DFT results

At the hybrid DFT (HSE06) level, CeGa3(BO3)4 (#155) shows a calculated band gap of 4.6 eV.

According to DFT (r2SCAN), Pd9Al2Te (#123) has an electrons per atom (filled shells, Te 5p) of 3.8 and a band centre from the Fermi level (filled shells, Te 5p) of -5.46 eV.